Simulation summary

We ran PBEsol ΔSCF on r2SCAN+rVV10 geometries on a surface Ru atom (bonded to 9 Ru, and to Si of the adsorbate; level with the adsorbate-free surface's top heavy atom; one of 3 alike) beside reacted SiCl2 (split into ClSi (on Ru) and Cl (on Ru)) on pristine ruthenium (0001) substrate (θ = 0.99 nm⁻²) (remark: its lab check passed, but had no case like this; other products may be lower) and found that its Fermi-referenced Ru 3d5/2 XPS binding energy calibrated to a single measured peak is 279.60 eV and its Ru 3d5/2 chemical shift referenced to the substrate's own Ru 3d5/2 line is -0.40 eV.